Calculations on vanadium(III) oxybromide (space group Pmmn) with HSE yield a calculated direct band gap of 2.95 eV. With HSE, we obtain for CuNiMoO5 (space group C2/c) a calculated direct band gap of 3.01 eV and a calculated Eg^SOC of 2.72 eV. Calculations on silver chromium disulfide (space group P6₃mc) with HSE yield a calculated direct band gap of 2.50 eV. Calculations on NaCa₂Ni₂O₆ (space group C2/c) with r2SCAN+U yield a calculated direct band gap of 1.29 eV. With HSE, we obtain for Li₁₅Mn₄O(PO₄)₃P₄ (space group P4̄2m) a calculated direct band gap of 2.09 eV, a crystal density of 2.64 g/cc and a signed distance to the hull of all other phases (positive above) of 81 meV atom⁻¹. Calculations on CaScSiO₄F (space group P2₁2₁2₁) with r²SCAN yield a calculated direct band gap of 4.07 eV. With r²SCAN, we obtain for MgGa₂GeN₄ (space group I4̄2m) a calculated direct band gap of 2.62 eV. Calculations on Cd4Nb2O9 (space group P-3c1) with HSE yield a calculated direct band gap of 3.87 eV. Calculations on Mn₃Te₂Cl₄ (space group P2₁/c) with HSE yield a calculated direct band gap of 1.36 eV. Calculations on TlBa₂IrTa₂O₉ (space group P3̄m1) with HSE yield a calculated direct band gap of 3.15 eV. Calculations on silicon disulfide (space group P2₁/c) with HSE yield a calculated direct band gap of 4.15 eV. With HSE, we obtain for magnesium aluminate (space group Imma) (nonmagnetic calculation) a calculated direct band gap of 6.67 eV and a crystal density of 3.65 g/cc. Experiment gives MgAl2O4 (spinel, Fd-3m) a density of 3.58 g/cm³ (transparent ceramic). Calculations on NaSi₂N₃ (space group Cmc2₁) with HSE yield a calculated direct band gap of 5.83 eV. With HSE, we obtain for LiBe₄P₃ (space group I4̄m2) a calculated direct band gap of 1.63 eV. With HSE, we obtain for SiAsS (space group P1̄) a calculated direct band gap of 2.53 eV. Calculations on Zr₂P₄O₁₁F₆ (space group P2₁/m) with HSE yield a calculated direct band gap of 6.13 eV. With HSE, we obtain for magnesium heptaboride (space group Amm2) a calculated direct band gap of 1.58 eV. Calculations on CaHg₂O₃ (space group P1̄) with r²SCAN yield a calculated direct band gap of 2.12 eV. Calculations on Cu₂FeF₆ (space group P2₁/c) with r2SCAN+U yield a calculated direct band gap of 0.53 eV. With HSE, we obtain for ZnCO3·5H2O (space group P-1) a calculated direct band gap of 6.35 eV. Calculations on MgBe₂As₂ (space group P3̄m1) with HSE yield a calculated direct band gap of 3.15 eV. Calculations on ScZr₃O₃N₃ (space group R3̄) with HSE yield a calculated direct band gap of 3.63 eV and a calculated Eg^SOC of 3.55 eV. Calculations on La₂MoO₅ (space group P4/m) with HSE yield a calculated direct band gap of 1.66 eV. Calculations on Re(NH3)2O(OH)2 (space group P1) with HSE yield a calculated direct band gap of 0.91 eV. With HSE, we obtain for As₂TeSeS (space group P2₁/c) a calculated direct band gap of 1.66 eV and a calculated Eg^SOC of 1.37 eV. With r2SCAN+rVV10, we obtain for GeSbSe4 (space group P-1) a calculated direct band gap of 1.09 eV. Calculations on Li₃MnAl₂NbO₇ (space group R3m) with r2SCAN+U yield a calculated direct band gap of 1.28 eV. With HSE, we obtain for germanium (space group P4₃2₁2) a calculated direct band gap of 0.97 eV, a crystal density of 5.81 g/cc and a signed distance to the hull of all other phases (positive above) of 167 meV atom⁻¹. When Ge (P43212) is measured, the density is 5880 kg/m³ (γ, tP12, metastable, decompressed from high pressure). Calculations on Rb2TlInO4 (space group I-4) with HSE yield a calculated direct band gap of 2.34 eV and a calculated Eg^SOC of 2.34 eV. Calculations on Bi₂NiHfO₆ (space group P2₁/c) with r2SCAN+U+rVV10 yield a calculated direct band gap of 3.19 eV. Calculations on YBe[BO₃(OH)](OH) (space group P2₁) with HSE yield a calculated direct band gap of 6.94 eV. With r²SCAN, we obtain for RbFeSiO₄ (space group Cm) a calculated direct band gap of 2.91 eV.